WC [P-6m2], randomly placed S atoms on C sites, 2.9 per 100 lattice sites, or 6% of the C sites
functional: PBEsol
typical S–S nearest-neighbor distance: 5.24 Å
typical dNN(S→C): 2.84 Å
typical dNN(S→W): 2.29 Å
typical C–C nearest-neighbor distance: 2.84 Å
typical dNN(C→W): 2.17 Å
typical W–W nearest-neighbor distance: 2.81 Å